Computed values

Ag8Al3 (space group C2/m), (001) surface, 10.1 Å film by LDA (VWN) (remark: doubtful: it includes the strain energy of another functional's geometry) => specific surface energy 1.43 J/m2
Sn2HfSc3C2 (space group P3m1, trigonal), V_Sc⁰ (site 3 of 3), supercell size: 32 atoms, reference: pure elements by GGA-PBEsol (remark: doubtful) => defect formation energy 5.22 eV
Ge4SSeTe2 (space group R3m, rhombohedral), V_Se⁰, supercell size: 32 atoms, reference: pure elements by HSE (remark: doubtful: it includes the strain energy of another functional's geometry) => defect formation energy 1.47 eV
AgLaSeTe (space group P21/c, monoclinic), Se_Te⁰, calculated in a cell of 32 atoms by evGW@r²SCAN => calculated largest energy gap near the Fermi level 1.546 eV, calculated ε(lowest unoccupied) − ε(highest occupied) 1.546 eV
Ni3Mg2Si Laves phase, Ni_Si⁰, calculated in a cell of 24 atoms by r²SCAN => near-Fermi-level density of states (DOS, window half-width ≈ 0.4 eV) 0.593 states/eV per atom
CoRuSc2 (space group P4/mmm, tetragonal), (110) surface, 8.8 Å thick film by GGA-PBEsol => calculated electronic band gap 0.00 eV
Mn4FeNi5 (space group C2/m), neutral Mn vacancy (next to 2 Fe, 4 Mn and 8 Ni), 30-atom cell, from the pure elements by r²SCAN (remark: doubtful: it includes the strain energy of another functional's geometry) => defect formation energy 1.57 eV
Sn3VS3Se5 (space group Pm, monoclinic), two-dimensional crystal, 1 monolayer by rVV10 => calculated electronic band gap 0.00 eV
Si3GeSn2 (space group P3m1, trigonal), P_Sn (site 1 of 4), substituted fraction x = 1/12 by LDA => near-Fermi-level density of states (DOS, window half-width ≈ 0.4 eV) 0.185 states/eV per atom
RhRaF6 (space group R-3m, rhombohedral) by GGA-PBEsol => average volume per atom 15.1 Å3/atom
Ag3Pt (space group P-6m2, hexagonal), Ni_Pt, substituted fraction x = 1/9 by PET-OMat-S (machine-learned potential) => energy of substitution 0.65 eV
Mo2W4VTa (space group P-4m2, tetragonal), Zr_Ta, substituted fraction x = 1/4 by r²SCAN+SOC => near-Fermi-level density of states (DOS, window half-width ≈ 0.4 eV) 0.457 states/eV per atom